Calculated properties

Hf-doped SnO$_2$ (P42/mnm, 3.12% of Sn sites substituted, 8.6×10²⁰ cm⁻³), periodic neutral impurities, r2SCAN lattice of the undoped host, spin-orbit coupling neglected / HSE06 on r2SCAN geometries (remark: this method missed its lab check) / calculated change in the band gap on doping (between the host-like band edges) 0.115 eV
InP (F-43m) with Bi replacing 1.56% of the P atoms (3.1×10²⁰ cm⁻³), without spin-orbit coupling, r2SCAN+rVV10 cell size and shape kept as before doping, periodically spaced neutral dopants / DFT-r2SCAN (remark: the same calculation in HSE06 missed its lab check) / calculated change in the band gap on doping (between the host-like band edges) -0.070 eV